Simulation summary

band alignment (HSE06, as a correction to r2SCAN+rVV10) run on KNd2NbO6 in P21/c, no. 14, (011) face, against: TiO2 (remark: about 0.7 eV more on a face of like energy; 4f levels left out) finished: VBO relative to rutile TiO2 (HSE06, positive for a VBM below that of the rutile) = -3.58 eV, HSE06 minimum band offset relative to rutile TiO2 = -3.58 eV